Computed values

Formula, Space group, System, Functional, Remark, Result
4H-germanium, -, "+3% uniaxial strain along [0001], other dimensions held", GFN1-xTB (tight binding), -, "energy relative to the unstrained cell 8.085 meV/atom; uniaxial stress, positive in tension 3.409 GPa"
orthorhombic intermetallic CoNiAgCu, Pmm2, -1% uniaxial strain along [001], MACE-MPA-0 (machine-learned potential), -, "energy relative to the unstrained cell 0.637 meV/atom; uniaxial stress, positive in tension -1.575 GPa"
orthorhombic intermetallic TaTiNb5Pd, Immm, +2.4% uniaxial strain along [100], PET-MAD-S 1.6 (machine-learned potential), -, "energy relative to the unstrained cell 2.934 meV/atom; uniaxial stress, positive in tension 2.267 GPa"
HfSiO4, F-43m, -2.4% uniaxial strain along [110], r²SCAN, -, "energy relative to the unstrained cell 2.853 meV/atom; uniaxial stress, positive in tension -1.641 GPa"
rhombohedral graphite (carbon), -, +0.75% uniaxial strain along [11-20], LDA, -, "energy relative to the unstrained cell 1.085 meV/atom; uniaxial stress, positive in tension 8.005 GPa"
orthorhombic dilithium metasilicate, Cmc2_1, +1.2% uniaxial strain along [010], rigid-ion Morse (force field), -, "energy relative to the unstrained cell 0.449 meV/atom; uniaxial stress, positive in tension 1.206 GPa"
tetragonal intermetallic Ti3Cu4, I4/mmm, -1.6% uniaxial strain along [001], SevenNet-l3i5 (machine-learned potential), -, "energy relative to the unstrained cell 1.498 meV/atom; uniaxial stress, positive in tension -2.202 GPa"
Hf2CAs, P63/mmc, +1% biaxial strain in the (0001) plane, PET-MAD-S 1.6 (machine-learned potential), -, "energy relative to the unstrained cell 2.876 meV/atom; mean in-plane stress, positive in tension 2.889 GPa"
cubic lanthanum aluminium oxide, Pm-3m, +2% biaxial strain in the (001) plane, PBEsol, -, "energy relative to the unstrained cell 10.12 meV/atom; mean in-plane stress, positive in tension 7.308 GPa"
D022 VPt3, I4/mmm, +1.2% biaxial strain in the (001) plane, SevenNet-0 (machine-learned potential), -, "energy relative to the unstrained cell 2.663 meV/atom; mean in-plane stress, positive in tension 2.305 GPa"
Pt5PdS12, C2/m, +1.6% uniaxial strain along [100], r²SCAN+D3(BJ), -, "energy relative to the unstrained cell 2.342 meV/atom; uniaxial stress, positive in tension 2.495 GPa"
orthorhombic nickel vanadium oxide NiVO4, Imma, -1.2% biaxial strain in the (001) plane, PBEsol, doubtful, "energy relative to the unstrained cell 4.565 meV/atom; mean in-plane stress, positive in tension -6.709 GPa"